{"formula": "α-quartz SiO2", "sg": "P3221", "case": "C on Si's site next to interstitial K, charge +1, atom: C with 4 O at 1.36 to 1.43 Å and 1 K at 2.95 Å, part of the defect", "xc": "r²SCAN ΔSCF", "remark": "such values missed their lab check", "C 1s XPS chemical shift vs. C on the Si site (q = 0) [eV]": 0.94, "initial-state term of ΔE_B(C 1s) (reference: C on the Si site, defect charge 0) [eV]": 0.97, "final-state contribution to the C 1s core-level shift relative to C on the Si site in charge state 0 [eV]": -0.03}